Simulation summary

compound & symmetry & case & functional & remark & result \\
\hline
C & Fd-3m, cubic & niobium at a substitutional site (NbC), charge 0, spin 1/2, about D2d symmetry, nucleus: Nb with 12 C at 1.89 to 2.59 Å, part of the defect and with the most spin & hybrid DFT (HSE06) & transition-metal guests' couplings missed their lab check; much of the isotropic part may be the PAW potential's error; the PAW potential put a test molecule's isotropic part far off; the orbital term is left out, and may be large & ⁹³Nb isotropic hyperfine coupling constant -102 MHz \\
amorphous CaMgSi2O6 & - & reaction Mg-O + HF → Mg-F + H-O of one molecule with one Mg-O bond, at one 2 Å bond picked for a low transition state, with the attacked Mg bonded to 5 O, and the leaving O to 1 Si, 2 Mg and 1 Ca at angles of 93°, 113° and 118° to the bond & rev-vdW-DF2 on r2SCAN+rVV10 geometries & the same calculation in r2SCAN+rVV10 missed its lab check on reaction energies; a learned potential made the glass; other bonds change too; the search is unsure in glasses with a metal; the molecule splits at another bond first; the attacked bond doesn't fully break & ΔE_r with respect to the isolated gas molecule and the empty glass host (exothermic if < 0) -1.30 eV \\
gas-phase dissociation BMe2(Me-amd) → BMe2 + Me-amd & - & Me-amd: N,N'-dimethylacetamidinato & r2SCAN-D4//ωB97X-D3(BJ) & not checked against measurements & BDE at 0 K 4.76 eV \\
Hf1 O2 & Pca21, orthorhombic & nitrogen-for-oxygen substitution adjacent to a nitrogen-for-oxygen substitution (NO–NO), charge +1, spin 1/2, on the O site with 3 Hf at a mean 2.10 Å and the O site with 3 Hf at a mean 2.10 Å, about C1 symmetry, nucleus: O with 4 Hf at 2.10 to 2.31 Å, 2.52 Å from the atom with the most spin & DD-PBE0 on HSE06 geometries & the electron may be partly the host's own & isotropic hyperfine parameter a for ¹⁷O -3.98 MHz; ¹⁷O dipolar hyperfine coupling T (A∥ = a_iso + 2T) -1.57 MHz; eQV_zz/h at the ¹⁷O nucleus -1.51 MHz; spin-up minus spin-down electron count in the atom's Voronoi cell 0.007 electrons \\
gas-phase dissociative ionization e⁻ + Ni(allyl)2 → Ni(allyl) + allyl⁺ + 2 e⁻ & - & - & CCSD(T)//ωB97X-D3(BJ) & not checked against measurements; some of this molecule's thresholds have a large triples correction & thermochemical threshold at 0 K 11.96 eV \\
HCN* → CN* + H* on Si-terminated HfSi(210) (b < c < a) & - & - & RPBE//rev-vdW-DF2 & - & forward barrier E_a,fwd, referenced to the adsorbed reactant 0.73 eV; apparent activation barrier, referenced to the gas-phase reactant -0.23 eV \\
hydroxylated wurtzite ZnO(0001), with 5.6 bridging OH per nm² & - & surface O atom (bonded to H and Zn, and to Al of the adsorbate; donating an H bond to O; 0.7 Å above the adsorbate-free surface's top heavy atom) beside reacted AlMe3 (split into C2H6Al (on O) and CH3 (on Zn)), coverage 0.92 per nm² & r2SCAN ΔSCF on r2SCAN+rVV10 geometries & its lab check passed, but had no case like this; the slab has an unscreened polarization field; other products may be lower & final-state relaxation term in BE(O 1s) − BE(substrate O 1s) 1.39 eV \\
zinc-blende BN & - & iron-for-boron substitution (FeB), charge 0, spin 5/2, about Td symmetry, nucleus: N with 3 B at 1.53 Å and 1 Fe at 1.81 Å, 1.81 Å from the atom with the most spin, mean of 4 alike & r2SCAN on HSE06 geometries & in a test radical the isotropic part was over 25% off the all-electron value & ¹⁴N isotropic hyperfine coupling constant 2.90 MHz; ¹⁴N anisotropic hyperfine constant b (A∥ = a + 2b) 1.89 MHz \\